## baddeleyite-type hafnium oxide, Si on the Hf site adjacent to H in an interstitial position, overall spin moment 1 μB when the defect charge is 0, 0 μB when it is -1
HSE results
remark: one charge is never the lowest (negative U); one vibration describes it poorly; the host also self-traps holes; from an extrapolated curve; such barriers missed their lab check, and real ones can be far lower
classical hole trapping barrier from configuration-coordinate potential energy curves, defect charge -1 before capture: 0.02 eV

## ordered Hf0.5Zr0.5O2 in Pc, No. 7, Ta on the Hf site, overall spin moment 1 μB when the defect charge is 0, 2 μB when it is -1
HSE results
remark: such barriers missed their lab check, and real ones can be far lower
ΔEb for electron capture, q = 0 (classical, from potential energy curves along the configuration coordinate): 0.01 eV
Marcus electron-capture barrier, q = 0: 0.02 eV

## α-alumina, Re on the Al site, overall spin moment 0 μB when the defect charge is +4, 1 μB when it is +3
HISS results
remark: an unsure charge correction; such barriers missed their lab check, and real ones can be far lower
classical hole trapping barrier from configuration-coordinate potential energy curves, defect charge +3 before capture: 0.04 eV
activation barrier for capture of a hole at charge +3, Marcus model: 0.04 eV

## beta-Ga2O3 in C2/m, Ti on Ga's site next to a vacancy of O, on the Ga site with 6 O neighbours at a mean 2.00 Å and the O site with 3 Ga neighbours at a mean 1.87 Å, net spin 0 μB at charge +1 and 1 μB at charge 0
DD-r²SCAN results
remark: the pair isn't bound at some charges; the host also self-traps holes; such barriers missed their lab check, and real ones can be far lower
classical hole trapping barrier from configuration-coordinate potential energy curves, defect charge 0 before capture: 2.21 eV
activation barrier for capture of a hole at charge 0, Marcus model: 1.44 eV

## 4H-silicon carbide, F on the C site adjacent to a C-site vacancy, kk configuration on C sites, total magnetic moment 0 μ_B for q = +1 and 1 μ_B for q = 0, metastable configuration for q = +1
r²SCAN results
remark: one vibration describes it poorly; such barriers missed their lab check, and real ones can be far lower
classical hole trapping barrier from configuration-coordinate potential energy curves, defect charge 0 before capture: 1.58 eV
activation barrier for capture of a hole at charge 0, Marcus model: 0.47 eV

## diamond cubic silicon in Fd-3m, No. 227, substitutional Zn impurity adjacent to O in an interstitial position, overall spin moment 1 μB when the defect charge is -1, 0 μB when it is -2
HISS results
remark: the pair isn't bound at some charges; one vibration describes it poorly; from an extrapolated curve; such barriers missed their lab check, and real ones can be far lower
classical hole trapping barrier from configuration-coordinate potential energy curves, defect charge -2 before capture: 1.77 eV

## anatase (titanium dioxide), Co on the Ti site, overall spin moment 4 μB when the defect charge is -1, 3 μB when it is -2
DD-r²SCAN results
remark: the host also self-traps holes; from an extrapolated curve; such barriers missed their lab check, and real ones can be far lower
classical hole trapping barrier from configuration-coordinate potential energy curves, defect charge -2 before capture: 0.77 eV

## β-silicon nitride in P63/m, No. 176, Si-on-N antisite adjacent to H in an interstitial position, N site, CN = 3 (Si), d_avg = 1.73 Å, M = 0 μB (q = +2), 1 μB (q = +1), metastable at q = +1
r²SCAN results
remark: one charge is never the lowest (negative U); the pair isn't bound at some charges; such barriers missed their lab check, and real ones can be far lower
ΔEb for electron capture, q = +2 (classical, from potential energy curves along the configuration coordinate): 2.00 eV
Marcus electron-capture barrier, q = +2: 0.46 eV
classical hole trapping barrier from configuration-coordinate potential energy curves, defect charge +1 before capture: 0.15 eV
activation barrier for capture of a hole at charge +1, Marcus model: 0.19 eV

## alpha-gallium nitride, As on the N site adjacent to As on the N site, overall spin moment 1 μB when the defect charge is +1, 0 μB when it is 0
HISS results
remark: such barriers missed their lab check, and real ones can be far lower
ΔEb for electron capture, q = +1 (classical, from potential energy curves along the configuration coordinate): 1.00 eV
Marcus electron-capture barrier, q = +1: 1.44 eV
classical hole trapping barrier from configuration-coordinate potential energy curves, defect charge 0 before capture: 0.49 eV
activation barrier for capture of a hole at charge 0, Marcus model: 0.29 eV

## rutile tin dioxide in P42/mnm, No. 136, N on the O site, overall spin moment 2 μB when the defect charge is +3, 1 μB when it is +2
r²SCAN results
remark: it has rearranged away from the named sites; one charge is never the lowest (negative U); one charge would lose its carrier to a band; such barriers missed their lab check, and real ones can be far lower
classical hole trapping barrier from configuration-coordinate potential energy curves, defect charge +2 before capture: 0.41 eV

## cubic yttrium oxide, Ge on the Y site, 6-coordinate Y site, mean Y–O bond length 2.28 Å, spin-only moments 0 μB (charge +1) and 1 μB (charge 0)
r²SCAN results
remark: one charge is never the lowest (negative U); the carrier changes its orbital on the way; one vibration describes it poorly; the host also self-traps holes; such barriers missed their lab check, and real ones can be far lower
classical hole trapping barrier from configuration-coordinate potential energy curves, defect charge 0 before capture: 0.54 eV

## zinc-blende GaAs in F-43m, Cu on Ga's site, net spin 1 μB at charge -1 and 0 μB at charge -2
r²SCAN results
remark: from an extrapolated curve; such barriers missed their lab check, and real ones can be far lower
classical hole trapping barrier from configuration-coordinate potential energy curves, defect charge -2 before capture: 0.64 eV